KPb2 [Fd-3m] by r2SCAN meta-GGA (remark: doubtful: the k-mesh, or the interpolation on it, may be too coarse) => density 7.199 g/cm³, mean distance to the nearest neighbour 3.523 Å, lattice constant a 9.424 Å, mean distance from Pb to its 6 nearest neighbours 3.332 Å
hP12-WB2 [P6_3/mmc], neutral W monovacancy, 48-atom supercell by rev-vdW-DF2 => density of states within about 0.4 eV of the Fermi level 0.268 states/eV per atom
Zr2CN [P4/mmm], neutral N vacancy, 32-atom cell, from the pure elements by PET-OMat-S (machine-learned potential) => formation energy 3.53 eV
GaNbSi2 [P21], (001) surface, 15.0 Å film by MACE-MPA-0 (machine-learned potential) => surface energy 0.88 J/m²
InI [Cmcm], (010)-oriented surface, 6.2 Å thick by PBE+SOC => surface energy 0.05 J/m²
ZrSeTe [P-3m1] by PBE+D3(BJ) => lattice constant a 3.809 Å, lattice constant c 12.64 Å
WSSe [R3m], freestanding sheet, 4-layer by SCAN (remark: doubtful) => electron affinity 3.38 eV
CrFeRh2 [Pmmm] by MACE-MPA-0 (machine-learned potential) => formation energy -0.06 eV per atom
ScAu2 [I4/mmm], (001)-oriented surface, 13.2 Å thick by DFT (PBE) => mean distance to the nearest neighbour 2.912 Å, distance between the film's outermost nuclei 11.75 Å, shortest distance between two atoms 2.910 Å
TiMoS4 [P-6m2], neutral Mo-on-S antisite (next to 3 Mo), 24-atom supercell by r2SCAN+rVV10 => density of states within about 0.4 eV of the Fermi level 0.443 states/eV per atom
zircon-type HfSiO4, (110)-oriented surface, 4.6 Å thick by HSE06@PBE => ionization energy 9.12 eV
MgV2O6 [C2/m], (110)-oriented surface, 6.5 Å thick by DFT-LDA => ionization energy 7.70 eV